Crystal  System  Theory  Remark  Result
OH-terminated amorphous SiO₂ (4.1 OH nm⁻²)  band of the Si-O stretch of OH bonded to Si (mixed with the bend of OH bonded to Si; motion of the slab's own bonds; the lower in wavenumber of 2 such; one mode per cell) at the reacting site before the step O-H* + (O)2MoCl3* → (O)3MoCl2* + HCl (earlier: MoCl5 binds at O-H and loses Cl as HCl, then the grafted group loses Cl as HCl to another O-H), cell area 1.5 nm²  GGA-PBEsol  not checked against measurements; one small patch, and a learned potential made the glass  out-of-plane IR intensity per cell 4.2 km/mol
pristine Mo(110)  band of the antisymmetric deformation of CH3 bonded to C (2 modes per cell) at the reacting site after the step Pt(MeCp)Me3 → Pt(MeCp)Me2* + Me*, cell area 1.1 nm²  GGA-PBEsol  not checked against measurements; other bonds also changed, which the equation doesn't show; the product may have lower forms  out-of-plane IR intensity per cell 1.9 km/mol
otherwise H-passivated Si(001)-(2×1) surface  band of the Ge-Si stretch of SiH3 bonded to Ge (mixed with the motion of the slab's own bonds; one mode per cell) at the reacting site after the step SiH3CH3(g) → SiH3* + CH3* (at the two atoms of one dimer (bare Si and bare Ge)), cell area 2.4 nm²  rev-vdW-DF2  not checked against measurements; the product may have lower forms; less sure, as it couples to atoms that were held  out-of-plane IR intensity per cell 0.0 km/mol
Ir(111), with a quarter layer of O in fcc hollows (2×2)  band of the C-H stretch of CH bonded to two C and Ru (5 modes per cell) at the reacting site after the step RuCp2 → Ru(C5H5)* + C5H5*, 1.0 nm² cell  GGA-PBEsol  not checked against measurements; the product may have lower forms  out-of-plane IR intensity per cell 1.1 km/mol
otherwise H-passivated (110) surface of Ge  band of the Ge-P stretch of PH2 bonded to Ge (one mode per cell) at the reacting site after the step PH3(g) → PH2* + H* (at two bonded surface atoms (bare Ge and bare Ge)), cell area 1.4 nm²  GGA-PBEsol  not checked against measurements; another conformer than in r2SCAN+rVV10; the product may have lower forms  out-of-plane IR intensity per cell 0.9 km/mol
zinc-blende ZnS(110), with one H2S for each top Zn, a third of them split into SH and H  band of the wag of SH2 bonded to Zn (mixed with the rock of SH2 bonded to Zn; the lower in wavenumber of 2 such; one mode per cell) at the reacting site after the step S-H* + HfCl4 → S-HfCl3* + HCl, 1.2 nm² cell  GGA-PBEsol  not checked against measurements; the product may have lower forms; rough, from few k-points  absolute IR intensity A per cell (E ∥ surface, both directions summed) 14 km/mol
hydroxylated monoclinic ZrO2(-111), with 4.5 bridging OH per nm²  band of the O-H stretch of OH bonded to Hf and two Zr (one mode per cell) at the reacting site after the step O-H* + O-HfCl3* → (O)2HfCl2* + HCl (earlier: HfCl4 binds at O-H and loses Cl as HCl), 1.3 nm² cell  rev-vdW-DF2  not checked against measurements; the product may have lower forms  out-of-plane IR intensity per cell 6.9 km/mol
Ru(0001), with a quarter layer of O in hcp hollows (2×2)  band of the C-C stretch of CH bonded to two C and Ru (mixed with the bend of CH bonded to two C and Ru; the highest in wavenumber of 3 such; 3 modes per cell) at the reacting site after the step RuCp2 → C10H9Ru* + H* (RuCp2 dissociates at a C-H bond of a ring), 1.0 nm² cell  rev-vdW-DF2  not checked against measurements; the product may have lower forms  out-of-plane IR intensity per cell 0.2 km/mol
pristine Cu(111)  band of the in-plane vibration of H bonded to three Cu (the higher in wavenumber of 2 such; one mode per cell) at the reacting site after the step aniline → NHPh* + H* (aniline dissociates at a bond to H), cell area 0.9 nm²  rev-vdW-DF2  not checked against measurements; the product may have lower forms  out-of-plane IR intensity per cell 0.1 km/mol
OH-terminated amorphous InGaZnO₄ (6.9 OH nm⁻²)  band of the Si-O stretch of O bonded to Ga and Si (one mode per cell) at the reacting site before the step O-H* + O-SiH2(NEt2)* → (O)2SiH2* + HNEt2 (earlier: SiH2(NEt2)2 binds at O-H and loses NEt2 as HNEt2), cell area 1.2 nm²  GGA-PBEsol  not checked against measurements; one small patch, and a learned potential made the glass; rough, from few k-points  absolute IR intensity A per cell (E ∥ surface, both directions summed) 490 km/mol
β-Si₃N₄(0001) (NH₂: 6.0 nm⁻², NH: 6.0 nm⁻²)  band of the wag of CH2 bonded to C and Ru (the lower in wavenumber of 2 such; one mode per cell) at the reacting site after the step Ru(dmbd)(CO)3 → Ru(dmbd)(CO)2* + CO (dmbd = 2,3-dimethylbutadiene), cell area 1.5 nm²  rev-vdW-DF2  not checked against measurements; the product may have lower forms  out-of-plane IR intensity per cell 1.6 km/mol
pristine Ta(110)  band of the C-H stretch of CH bonded to two C and Ta (one mode per cell) at the reacting site after the step RuCp2 → Ru(C5H5)* + C5H5*, cell area 1.2 nm²  r²SCAN+rVV10  not checked against measurements; the product may have lower forms  out-of-plane IR intensity per cell 0.0 km/mol
bare α-Al2O3(0001)  band of the antisymmetric N-C stretch of CH3 bonded to N (one mode per cell) at the reacting site after the step SiMe3(NMe2) → SiMe3* + NMe2*, 1.4 nm² cell  GGA-PBEsol  not checked against measurements; other bonds also changed, which the equation doesn't show; the product may have lower forms  out-of-plane IR intensity per cell 0.7 km/mol
pristine Co(0001)  band of the scissor of CH2 bonded to C and S (one mode per cell) at the reacting site after the step EtSH → SEt* + H* (EtSH dissociates at a bond to H), cell area 0.8 nm²  GGA-PBEsol  not checked against measurements; the product may have lower forms  out-of-plane IR intensity per cell 0.9 km/mol
pristine Rh(111)  band of the wag of NH2 bonded to N and Rh (mixed with the bend of NH bonded to N and two Rh; one mode per cell) at the reacting site after the step N2H4 → NHNH2* + H* (N2H4 dissociates at a bond to H), cell area 1.0 nm²  GGA-PBEsol  not checked against measurements; the product may have lower forms  out-of-plane IR intensity per cell 21 km/mol
bare GaN(10-10)  band of the Ga-N stretch of N bonded to three Ga and Hf (mixed with the symmetric Hf-N stretch of N bonded to three Ga and Hf; the higher in wavenumber of 2 such; one mode per cell) at the reacting site after the step HfCl4 → HfCl3* + Cl*, cell area 1.0 nm²  rev-vdW-DF2  not checked against measurements; the product may have lower forms  out-of-plane IR intensity per cell 28 km/mol
hydroxylated hexagonal La2O3(0001), with 10.0 OH per nm²  band of the Mo-O stretch of O bonded to La and Mo (one mode per cell) at the reacting site after the step O-H* + MoO2Cl2 → O-MoO2Cl* + HCl, 1.2 nm² cell  GGA-PBEsol  not checked against measurements; one of several forms of this termination; the product may have lower forms  out-of-plane IR intensity per cell 16 km/mol
pristine W(110)  band of the symmetric C-H stretch of CH2 bonded to C and S (one mode per cell) at the reacting site after the step EtSH → SEt* + H* (EtSH dissociates at a bond to H), cell area 1.1 nm²  rev-vdW-DF2  not checked against measurements; the product may have lower forms  out-of-plane IR intensity per cell 1.2 km/mol
hydroxylated m-HfO₂(001) surface at a bridging OH coverage of 7.6 nm⁻²  band of the bend of OH bonded to two Hf (the 2nd highest in wavenumber of 4 such; 2 modes per cell) at the reacting site before the step O-H* + (O)2HfCl2* → (O)3HfCl* + HCl (earlier: HfCl4 binds at O-H and loses Cl as HCl, then the grafted group loses Cl as HCl to another O-H; one surface proton had also moved), cell area 1.1 nm²  r²SCAN+rVV10  not checked against measurements  out-of-plane IR intensity per cell 52 km/mol
pristine Al(111)  band of the symmetric Al-Si stretch of Si bonded to three Al and two C (mixed with the motion of the slab's own bonds; one mode per cell) at the reacting site after the step SiMe3* → SiMe2* + Me* (earlier: SiMe3(NMe2) dissociates at its bond to NMe2), cell area 1.1 nm²  r²SCAN+rVV10  not checked against measurements; the product may have lower forms  out-of-plane IR intensity per cell 0.1 km/mol
AlN(10-10), with one NH2 on each top Al and one H on each top N  band of the rock of NH2 bonded to Al and Mo (one mode per cell) at the reacting site after the step N-H* + MoO2Cl2 → N-MoO2Cl* + HCl, 0.9 nm² cell  rev-vdW-DF2  not checked against measurements; the product may have lower forms; less sure, as it couples to atoms that were held  out-of-plane IR intensity per cell 1.0 km/mol